First-principles data

the reaction N2H4* → NH2NH* + H* on Mo(110) precovered with 1.7 PhEt per nm², 1.75 nm² cell, PhEt: ethylbenzene by harmonic transition-state theory on rev-vdW-DF2 (remark: this method missed its lab check on clean surfaces' barriers; the search may have missed a lower arrangement of the layer; any barrier to entering the layer is left out) → log10 of the reactive sticking probability at 300 °C, assuming no blocking by the layer 0.0
the reaction N2H4* → NH2NH* + H* on Ru(0001) precovered with 1.3 (Cp) per nm², 1.59 nm² cell by harmonic transition-state theory on optB88-vdW//rev-vdW-DF2 (remark: the same calculation in rev-vdW-DF2 missed its lab check on clean surfaces' barriers; any barrier to entering the layer is left out) → log10 of the reactive sticking probability at 300 °C, assuming no blocking by the layer 0.0
C2H4(ads) → CH2CH(ads) + H(ads) on Ir(111) at a CH3C precoverage of 3.9 nm⁻², supercell area of 1.03 nm² by harmonic transition-state theory on rev-vdW-DF2 (remark: this method missed its lab check on clean surfaces' barriers; any barrier to entering the layer is left out) → log10 of the reactive sticking probability at 300 °C, assuming no blocking by the layer 0.0
dissociation of adsorbed Al(C2H5)3 into adsorbed Al(C2H5)2 and C2H5 on Al-terminated θ-CuAl2(001) with 2.2 preadsorbed acetylacetonate ligands per nm², 1.83 nm² cell, acac: acetylacetonate by harmonic transition-state theory on rev-vdW-DF2 (remark: this method missed its lab check on clean surfaces' barriers; the layer has a lower arrangement that the search missed; the surface itself rearranges; the layer rearranges into a higher form than its reference, and a lower one may exist; only an estimate, as no saddle converged; may be too fast, as any rise to the separated fragments isn't counted) → log10 of the reactive sticking probability at 300 °C, assuming no blocking by the layer -5.5
reaction Rh(acac)3* → Rh(CH3C(O)CHC(CH2)O)(acac)2* + H* on Rh(111) precovered with 5.1 O per nm², 1.57 nm² cell, acac: acetylacetonate by harmonic transition-state theory on rev-vdW-DF2 (remark: this method missed its lab check on clean surfaces' barriers; any barrier to entering the layer is left out; may be too fast, as any rise to the separated fragments isn't counted) → log10 of the reactive sticking probability at 300 °C, assuming no blocking by the layer 0.0